[rev-vdW-DF2] α-cristobalite SiO2(101) slab bearing 4.9 single silanols (≡Si-OH) per square nanometer of surface, band of the Si-O stretch of OH bonded to La and Si (one mode per cell) at the reacting site after the step La-O-H* + Hf(NMe2)4 → La-O-Hf(NMe2)3* + HNMe2 (earlier: LaCp3 binds at O-H and loses Cp as CpH, then H2O replaces the grafted group's Cp with OH, releasing CpH (twice)), computational cell 1.6 nm² in area (remark: such values missed their lab check in r2SCAN+rVV10; other bonds also changed, which the equation doesn't show; the product may have lower forms): harmonic frequency = 836 cm⁻¹
[r2SCAN+rVV10 with HSE06 band edges] rhombohedral Sb2Te3, Ta at an interstitial site, at the chemical-potential limit giving the lowest formation energy, Δμ(Ta) = -0.84 eV (elemental reference) (remark: an unsure finite-size correction; a lower state may be missing; not checked against measurements): E_form at the VBM (q = +5) = 2.15 eV, E_form at the VBM (q = +4) = 2.19 eV